Computed values

With r²SCAN+D3(BJ)-ATM, we obtain for a Zn dopant on an In site (site 2 of 5) in In5Al2P7 (indium aluminum phosphide) (P1, No. 1) (sublattice concentration 1/10) a substitution energy of 0.86 eV.

Calculations on a (100) slab of Ca2CdAsBi (Cmc21, No. 36) (thickness t = 8.9 Å) with DFT-LDA (remark: doubtful: it includes the strain energy of another functional's geometry) yield a surface energy of 0.80 J/m2.